With harmonic transition-state theory on r2SCAN+rVV10//rev-vdW-DF2, we obtain for Rh(CH2CHCH2)2(CH2CCH2)* → Rh(CH2CHCH2)2* + CH2CCH2* on Si-terminated RhSi(011) (MnP-type, b < a < c) (remark: the same calculation in rev-vdW-DF2 missed its lab check on barriers) a log10 of the rate constant of the forward reaction in s⁻¹ at 200 °C of 4.6, a log10 of the rate constant of the forward reaction in s⁻¹ at 300 °C of 6.0, a log10 of the rate constant of the forward reaction in s⁻¹ at 400 °C of 6.9 and a log₁₀(k_−1/s⁻¹), reverse step, per site with θ = 1 for each reacting adsorbate, T = 300 °C of 0.5. Calculations on the reaction Ge2H6(g) → Ge2H5* + H* (dissociative adsorption) at two bonded surface atoms (bare Ge and bare Ge) on otherwise hydrogen-covered germanium (110) surface (cell cross-section 1.36 nm² parallel to the surface) with r2SCAN+rVV10 yield a r(Ge-Ge), bond formed, in the product geometry of 2.44 Å and a d_H-Ge (new bond, final state) of 1.54 Å. Calculations on gaseous SnMe2(CF3) (name: dimethyl(trifluoromethyl)tin) with binary-encounter-Bethe (BEB) theory on Hartree-Fock orbitals with an ωB97M-V threshold (remark: not checked against measurements) yield a maximum total ionisation cross section by electron impact of 13.4 Å² and an electron impact energy at maximum σ_ion of 84 eV. Calculations on sodium at an interstitial site (Na_i) in alpha-quartz SiO2 in P3_221, trigonal with r2SCAN with HSE06 band edges (remark: a lower state may be missing; a further charge may be stable) yield a most positive thermodynamically stable charge state of 1 e and a minimum stable charge state of 0.00 e. Calculations on the reaction RuO4 → RuO3* + O* at a full inhibitor layer of thiophene (bound by thiophene → C4H4S*; 2.5 per nm²) on bare Ru(0001) surface (in-plane cell area 1.57 nm², pressure of the gas 10 Pa) with transition-state theory on rev-vdW-DF2//r2SCAN+rVV10 (remark: not checked against measurements; an unconfirmed saddle; with estimated vibrations) yield an Arrhenius activation energy E_a with the adsorbed state as initial state, T = 250 °C of 0.52 eV, a lg(k/s⁻¹) for the reaction starting from the adsorbed state, 250 °C of 8.2 and a log10 of the reactive sticking coefficient at 250 °C of 0.0. With r2SCAN + T-matrix and Boltzmann transport, we obtain for niobium at the indium position (Nb_In) in ZnInGaO4 in R3m, rhombohedral (orientationally averaged, ordered configuration, 1×10²⁰ cm⁻³ defects in the +2 charge state, without scattering by free carriers) (remark: this method missed its lab check on dopants that give free carriers; the defect's scattering is probably a little low; the change in the bonds probably reaches beyond the atoms calculated; the real, disordered material conducts heat much less well) a lattice thermal conductivity κ_L at room temperature including only the force-constant perturbation of the defect of 20.1 W/m·K. Calculations on an O atom (bonded to 2 In and 2 Ga; 3.68 Å from the defect) at an O vacancy holding one H (charge -1; as H on metal; the missing O was bonded to 1 In and 2 Ga; nearest metals Ga at 1.4 Å, In at 1.9 Å, Ga at 2.1 Å, In at 3.4 Å and Ga at 3.5 Å) in In-Ga-Zn oxide (amorphous, 1:4:1 metal atomic ratio) with HSE06 on r2SCAN geometries (remark: such values missed their lab check; a learned potential made the glass; metals trap two of the electrons, and in HSE06 such forms are almost never as stable as charge +1) yield a ¹⁷O C_Q of 2.95 MHz. Calculations on a defect pair of a nitrogen vacancy and scandium at the gallium position (V_N–Sc_Ga) in GaN (total magnetization (μB): 1 for q = 0, 2 for q = -1) with HISS (remark: the spin is unsure) yield a mass-weighted displacement ΔQ between charge states 0 and -1 of 2.18 amu^½ Å and a ΔR_max between charge states 0 and -1 of 0.12 Å. Calculations on the reaction Zn* + 2 F* + 2 HCOOH(g) → Zn vacancy + Zn(HCOO)2(g) + 2 HF(g) at a top Zn atom (originally bonded to 4 F and 1 O) on fluorinated wurtzite ZnO (10-10) surface with an F coverage of 11.9 nm⁻² (simulation cell with a 1.34 nm² cross-section parallel to the surface) with HSE06-D3(BJ)//r2SCAN+rVV10 (remark: r2SCAN+rVV10 missed its lab check on which materials etch; the surface is metastable, as it has a lower form) yield an energy of the overall reaction per atom removed of 2.08 eV. Calculations on the reaction Ru(EtCp)* + H2 → RuH(EtCp)* + H* (with that H on an atom that held the fragment) on amorphous Si3N4 with 4.3 NH2 and 4.3 NH per nm², carrying the product of N-H* + Ru(EtCp)(dmpd) → N-Ru(EtCp)* + Hdmpd (cell footprint 1.16 nm²) with r2SCAN+rVV10 (remark: not checked against measurements; its edge-sharing tetrahedra may be unusually reactive; one patch of a glass that a learned potential made; the precursor's own reaction is doubtful; the reference surface relaxed to a lower form; the slab has a lower form) yield an E(adsorbed products) − E(separated reactants) of -0.35 eV. Calculations on the gas-phase reaction Hf(N(CH3)2)3Cp + Si(OH)(NH2)3 → Hf(OSi(NH2)3)(N(CH3)2)3 + CpH (second reactant: a molecular model of a silanol on nitride; surface modeled: silicon nitride) with transition-state theory with Eckart tunneling on r2SCAN-D4//ωB97X-D3(BJ) (remark: not checked against measurements; another of the model's groups binds in the highest saddle, which may lie too low) yield a log10 k at 100 °C (high-pressure limit, k in cm³ molecule⁻¹ s⁻¹) of -18.2, a log10 k at 200 °C (high-pressure limit, k in cm³ molecule⁻¹ s⁻¹) of -18.0, a log10 k at 300 °C (high-pressure limit, k in cm³ molecule⁻¹ s⁻¹) of -17.9 and a log10 k at 400 °C (high-pressure limit, k in cm³ molecule⁻¹ s⁻¹) of -17.8. Calculations on the reaction [Ga(H2O)6]³⁺ + C2F3O2⁻ ⇌ [Ga(C2F3O2)(H2O)5]²⁺ + H2O in aqueous solution (ligand, in any protonation state: trifluoroacetate) with PBE0-D3(BJ)/SMD//B3LYP-D4 with no outer waters (remark: the same calculation in ωB97M-V/SMD missed its lab check; the method's mean absolute error on like measurements is 8.8 log units) yield a log10 K_assoc at T = 25 °C of 6.5. With optB88-vdW//r2SCAN+rVV10, we obtain for the reaction O-H* + Ru(EtCp)2 → O-Ru(EtCp)* + EtCpH (Ru(EtCp)2 = bis(ethylcyclopentadienyl)ruthenium) at a full inhibitor layer of acetylacetone (enol) (bound by Hacac + OH* → C5H7O2* + H2O; 2.8 per nm²) on native cobalt oxide, modelled as wurtzite CoO(0001) with 5.7 bridging OH/nm² (cell footprint 1.40 nm²) (remark: not checked against measurements; other bonds change too; this method nearly closes the oxide's gap) an E(adsorbed products) − E(separated reactants) of 2.32 eV and a reaction energy between isolated reactants and isolated products of 2.09 eV. Calculations on TiAl in P4/mmm, tetragonal (orientations given relative to the four-atom cell axes) with RPBE on rescaled r2SCAN geometries (remark: not checked against measurements) yield a bulk Sharvin conductance per unit area in the [11-2] direction at room temperature of 0.798 ×10¹⁵ S/m². With r2SCAN+rVV10, we obtain for the band of the Si-F stretch of F bonded to Si (one mode per cell) on Si(111) slab with a single F atom adsorbed on every top-layer atom (cell covering 1.2 square nanometres) (remark: an idealized termination) a mean length of the bonds involved in the stretch of 1.604 Å and a Cartesian IFC between the bonded atoms in the bond direction of 29.3 eV/Å². With scalar-relativistic CCSD(T), we obtain for a neutral Co atom interacting with a neutral Mo atom in vacuum (lowest electronic state found, relative to the separated-atom limit) (remark: not checked against measurements; less sure, as one determinant describes the pair poorly) an interatomic potential energy U(r) at r = 1.8 Å of 0.143 eV and an interatomic potential energy U(r) at r = 2 Å of -0.297 eV.